low-density a-InGaZnO₄ model with ρ = 4.75 g·cm⁻³, O atom (bonded to 2 Ga and 1 Zn; 3.77 Å from the defect) at an O vacancy holding one H (charge +1; as H on metal; the missing O was bonded to 2 In and 1 Zn; nearest metals In at 2.1 Å, Zn at 2.5 Å, In at 2.6 Å, Zn at 2.9 Å and Zn at 3.7 Å) / DFT-r2SCAN (remark: not checked against measurements; a learned potential made the glass; without the cell's charged background, about 0.2 eV higher per unit of positive charge; with the core hole its sign may differ) / initial-state O 1s binding-energy shift (relative to its element's mean in the defect-free film) 0.58 eV / initial-state O 1s binding-energy shift (relative to the same atom without the defect) 0.05 eV